DFT results

HSE run on ZrMoSi4C6 in Pmm2 finished: volume = 11.6 Å³ per atom
SCAN run on WAl5 in R32 finished: density of states within about 0.2 eV of the Fermi level = 0.250 states/eV per atom
GGA-PBEsol run on Ag2Ir5 in I4/mmm finished: bulk modulus = 259 GPa
r²SCAN run on Ti4Zr4Bi3Sb in Amm2 (remark: doubtful: the cell and its end members may not have kept one structure) finished: energy of mixing from TiZrBi and TiZrSb in the I4/mmm structure = 3.514 meV/atom
GGA-PBEsol run on SrCaRh4Sn4 in Cmmm, +1.5% uniaxial strain along [001] finished: density of states within about 0.2 eV of the Fermi level = 0.424 states/eV per atom, energy relative to the unstrained cell = 1.891 meV/atom, uniaxial stress, positive in tension = 1.731 GPa
SG4 run on Na2RbPS4 in I-42m finished: elastic Debye temperature = 228.6 K
r²SCAN run on BaSc2Ag3 in P4/mmm, on the lattice of BaY2Ag3 finished: calculated band gap = 0.00 eV
GGA-PBEsol run on MgV3N in Pm-3m finished: bulk modulus = 193 GPa
M06-2X run on Cd5HgSe4Te2 in P3m1, +1.5% uniaxial strain along [11-20] finished: calculated band gap = 2.93 eV
PET-MAD-S 1.6 (machine-learned potential) run on CaMgSF2 in P4mm finished: volume = 16.1 Å³ per atom
r²SCAN run on MgScIrNi in F-43m finished: volume = 15.2 Å³ per atom
HSE run on VCoGe in P63/mmc, -1.6% biaxial strain in the (0001) plane finished: lowest optical phonon at the zone centre (negative if imaginary) = -66.70 cm⁻¹
r²SCAN run on InGaBAlP4 in Pm, -1.2% uniaxial strain along [001] finished: energy relative to the unstrained cell = 1.380 meV/atom, uniaxial stress, positive in tension = -1.896 GPa
HISS run on Nb2PtAu in Cmmm finished: calculated band gap = 0.00 eV
PBE0+SOC run on GaInAsSb in P3m1, +1.5% biaxial strain in the (11-20) plane finished: volume = 29.3 Å³ per atom
r²SCAN run on GaAl2P2Sb in I-4m2, +2% biaxial strain in the (001) plane finished: lattice constant a = 4.107 Å, lattice constant c = 16.82 Å, density = 3.599 g/cm³, mean distance to the nearest neighbour = 2.455 Å, shortest distance from P to its first shell of neighbours = 2.421 Å, longest distance from P to its first shell of neighbours = 2.430 Å
HSE run on ordered ZrAl0.5In0.5 in Pmmm finished: bulk modulus = 106 GPa
TASK run on CaLu2S3 in P-3m1 finished: density of states within about 0.2 eV of the Fermi level = 0.267 states/eV per atom
DFT-LDA run on Na3TeF in Pm-3m, -1.6% biaxial strain in the (001) plane finished: energy relative to the unstrained cell = 2.581 meV/atom, mean in-plane stress, positive in tension = -1.406 GPa
PET-OMAD-S (machine-learned potential) run on wurtzite boron phosphide in P63mc, -1% biaxial strain in the (0001) plane finished: energy relative to the unstrained cell = 3.160 meV/atom, mean in-plane stress, positive in tension = -4.426 GPa
N12-SX run on MgNiPtZn in F-43m finished: density of states within about 0.2 eV of the Fermi level = 0.338 states/eV per atom, mean Fermi velocity = 8.755 10⁵ m/s
r²SCAN run on Mn3ZnC in Pm-3m, +2.4% biaxial strain in the (110) plane, other dimensions held finished: lowest optical phonon at the zone centre (negative if imaginary) = 133.8 cm⁻¹
HSE run on LiAgAl2Te3Se in Cm finished: density = 4.605 g/cm³, mean distance to the nearest neighbour = 2.553 Å, lattice constant a = 8.458 Å, lattice constant b = 8.293 Å, lattice constant c = 7.705 Å, β of the conventional cell = 122.7 °
r²SCAN run on TbAgTe2 in P-421m finished: largest spin moment on one atom = 5.775 μB
optB88-vdW run on Hf5TiMo2Ga4 in Cm (remark: doubtful: it includes the strain energy of another functional's geometry) finished: energy of mixing from Ti3MoGa2 and Hf3MoGa2 in the Cmmm structure = 18.75 meV/atom
rVV10 run on N2S3O in Cc, at 2 GPa finished: volume = 16.5 Å³ per atom
PET-MAD-S 1.6 (machine-learned potential) run on LiBaSb in P-6m2 (remark: doubtful) finished: mean lattice thermal conductivity at 300 K = 4.248 W/(m K), lattice thermal conductivity across the c axis at 300 K = 4.421 W/(m K), lattice thermal conductivity along the c axis at 300 K = 3.900 W/(m K), mean lattice thermal conductivity at 300 K with a single isotope of each element = 4.317 W/(m K)
MACE-MPA-0 (machine-learned potential) run on wurtzite beryllium oxide, +1% uniaxial strain along [11-20] finished: energy relative to the unstrained cell = 0.716 meV/atom, uniaxial stress, positive in tension = 3.223 GPa
GGA-PBEsol run on Ca2Pd3Ga in R-3m (remark: without LO-TO splitting) finished: highest zone-center phonon frequency = 247 cm⁻¹
GGA-PBEsol run on Mg2TiGeO6 in C2/m finished: volume = 9.4 Å³ per atom
r²SCAN run on BaMgPd2Zn2 in P-3m1, -0.5% biaxial strain in the (11-20) plane finished: lattice constant a = 4.421 Å, lattice constant c = 7.545 Å, density = 6.536 g/cm³, mean distance to the nearest neighbour = 2.768 Å, shortest distance from Pd to its first shell of neighbours = 2.554 Å, longest distance from Pd to its first shell of neighbours = 2.880 Å
DFT-LDA run on L12 Pt3Cu in Pm-3m (remark: doubtful) finished: mean Fermi velocity = 4.035 10⁵ m/s